transition-state theory on r2SCAN+rVV10 (no better than guessing on published processes) gives the initial uptake of PCl3 with no inhibitor on bare Si(100), with buckled dimers (p(2×2)) versus amorphous Si2N2O with 1.7 NH2, 3.4 OH and 3.4 NH per nm² (precursor at 10 Pa) (remark: this method missed its lab check on sticking probabilities; first steps on ideal surfaces, not a film's selectivity; one patch of a glass that a learned potential made; the slab has a lower form; this approach missed its lab check on selectivity; uptake on Si2N2O may be too high; uptake on bare Si may be too high) a log₁₀ of the uptake rate on bare Si relative to that on Si<sub>2</sub>N<sub>2</sub>O (T = 400 °C) of 8.8, a log₁₀ of the uptake rate on bare Si relative to that on Si<sub>2</sub>N<sub>2</sub>O (T = 500 °C) of 8.3 and a log₁₀ of the uptake rate on bare Si relative to that on Si<sub>2</sub>N<sub>2</sub>O (T = 600 °C) of 7.8.